According to HSE, a (101) slab of BaCo₂Si₂ (thickness: approx. 11 Å, indexing: ordered cell, substitution: Pb for outermost Si) has a work function of 3.88 eV.
According to r²SCAN, a (112̄0) slab of HfP₂Y (thickness: approx. 8 Å, indexing: ordered cell, substitution: Lu for outermost Y) has a work function of 3.83 eV.
At the GGA-PBEsol level, a (100) slab of CoPt₂Rh₆ (thickness: approx. 11 Å, indexing: ordered cell, substitution: Ir for outermost Rh) shows a work function of 5.22 eV.
According to r2SCAN+rVV10, In₄NiSr (110) (Cmcm) (t_film = 12.9 Å) has a work function of 3.53 eV.
According to HSE, PtRu₆Ta₅ (001) (Immm) (t_film = 12.7 Å) has a work function of 4.71 eV.
At the GAM level, a (10-11) film of Fe4Ni (about 8 Å thick ({733} on the underlying cubic axes), with Mn for the outermost Fe) shows a work function of 3.92 eV.
At the r2SCAN+D3(BJ) level, Si substituting for In (site 3 of 6) in a sheet of In6Ga2TeSe7 (1 in 12) (remark: doubtful) shows a work function of 3.77 eV.
At the r2SCAN+SOC level, AuPd₅ (010) (C2/m) (t_film = 4.1 Å) shows a work function of 4.50 eV.